| Crystal | Symmetry | Case | Method | Remark | Result |
|---|---|---|---|---|---|
| tetragonal Zr₃CN₂ | I4/mmm | oxygen-for-nitrogen substitution (O_N), 25% O substitution | LDA | - | density of states within about 0.4 eV of the Fermi level 0.283 states/eV per atom |
| rhombohedral ordered AlP₀.₇₅As₀.₂₅ | R3m | sulfur-for-phosphorus substitution (S_P) (site 2 of 3), 1-in-12 replacement | PBE+D4 | doubtful: it includes the strain energy of another functional's geometry | substitution energy 0.14 eV |
| monoclinic ordered GeS₁.₂₅Se₀.₇₅ | Cm | - | PBE+D3 | doubtful: it includes the strain energy of another functional's geometry | formation energy -0.22 eV/atom |
| CoSi₂ (cobalt disilicide) | - | (111) film, slab thickness of about 9 Å | PBEsol | - | density of states within about 0.2 eV of the Fermi level 0.693 states/eV per atom |
| Nb2WMo | Cmm2 | (010) surface, 9.2 Å film | PBE | - | work function 4.55 eV |
| LaPtGe | I41md | - | PBE | - | volume 23.3 Å³/atom |
| monoclinic In₂B₄N₃P₃ | Cm | - | PET-OMat-S (machine-learned potential) | - | volume 12.0 Å³/atom |
| monoclinic CrPAs | C2/m | (100) face, 10.9 Å slab | SevenNet-0 (machine-learned potential) | - | surface energy 1.05 J/m2 |
| rhombohedral AlCl₃ (aluminium chloride) | R3̄c | - | HSE06@PBE | - | calculated widest gap near the Fermi level 4.509 eV; calculated gap between filled and empty levels 4.509 eV |
| HfZr2Se5Te | Cm | sheet, 1 layer | PBE+D3(BJ) | doubtful: the average over energy may be far from the value at the Fermi level itself, and can even change the other way | density of states within about 0.2 eV of the Fermi level 0.132 states/eV per atom |
| hexagonal HfMoN₂ (hafnium molybdenum nitride) | P6̄m2 | (112̄0) face, 8.9 Å slab | PBEsol | - | surface energy 1.66 J/m2 |
| orthorhombic In₂AlN₃ (indium aluminum nitride) | Cmc2₁ | (100) face, 5.1 Å slab | HSE06@PBE | - | calculated band gap 1.26 eV |
| trigonal CaGe₂ (calcium digermanide) | P3̄m1 | titanium-for-calcium substitution (Ti_Ca), 1-in-9 replacement | MACE-MPA-0 (machine-learned potential) | - | substitution energy 1.83 eV |
| cubic Li-Cd compound Li₃Cd | Fm3̄m | (110) face, 9.3 Å slab | PBE+D3 | - | work function 3.11 eV |
| AgInS2 | R-3m | (11-20) surface, 5.7 Å film | LDA | - | electron affinity 4.88 eV |
| cubic La-Co-Sn compound La₃Co₄Sn₁₃ | Pm3̄n | neutral tin-site vacancy (V_Sn) (12-fold site), pure-element reservoirs, 40-atom supercell | PET-OMat-S (machine-learned potential) | - | formation energy 0.19 eV |
| tetragonal ordered Cd₀.₅Zn₀.₅S | P4̄m2 | silver-for-cadmium substitution (Ag_Cd), 1-in-8 replacement | r²SCAN | - | lattice constant a 3.931 Å; lattice constant c 5.737 Å; mean distance from the doped site to its 4 nearest neighbours 2.499 Å; change in volume per atom -0.784 % |
| cubic boron arsenide | - | (110) face, 11.9 Å slab | r²SCAN | - | ionization energy 5.31 eV |
| PbSnS₂ (lead tin sulfide) | - | sheet | PET-MAD-S 1.6 (machine-learned potential) | - | mean in-plane Young's modulus of the sheet 45.45 N/m |
| trigonal HgZn₂S₂Se | P3m1 | - | MACE-MPA-0+D3(BJ) (machine-learned potential) | - | shear modulus (Hill average) 14.58 GPa; Young's modulus (Hill average) 40.60 GPa; elastic constant C11 82.77 GPa; elastic constant C12 48.76 GPa; elastic constant C13 45.64 GPa; elastic constant C33 125.2 GPa |
| rhombohedral AgTaO₃ (silver tantalate) | R3̄c | (112̄0) face, 8.2 Å slab | PBE0@PBE | - | electron affinity 3.06 eV |
| monoclinic NbWSi₄ (niobium tungsten silicide) | C2/m | - | PBEsol | - | shortest distance between two atoms 2.627 Å |
| orthorhombic ordered Sc₀.₅In₀.₅N | Pmn2₁ | oxygen-for-nitrogen substitution (O_N) (next to 1 In and 3 Sc), 1-in-16 replacement | r²SCAN | - | substitution energy -2.38 eV |
| ScCu2N2I | P-6m2 | neutral Sc vacancy, 24-atom cell | r²SCAN | doubtful: a reported test of magnetic order or of stability may not show what is said of it | density of states within about 0.4 eV of the Fermi level 0.521 states/eV per atom |